Task: estimate the r²SCAN+rVV10 result for the reaction MoCl5 → MoCl4* + Cl* (dissociative adsorption) on bare Ti(0001) surface (1.19 nm² surface cell) (remark: r2SCAN+rVV10's magnetism here may be an artefact).
Answer: R(Mo-Cl) in the transition-state geometry, bond broken 2.57 Å and lower bound on the size of the imaginary frequency along the reaction coordinate at the TS 59 cm⁻¹